DFT results

| Crystal | Symmetry | Functional | Remark | Result |
|---|---|---|---|---|
| VNbO4 | No. 12 | GAM | doubtful: it includes the strain energy of another functional's geometry | formation energy -2.1 eV/atom |
| LaCrCl3F3 | Fmm2 | r²SCAN+rVV10 | doubtful: the cell and its end members may not have kept one structure | energy of mixing from LaCrF6 and LaCrCl6 in the Fm-3m structure -8.180 meV/atom |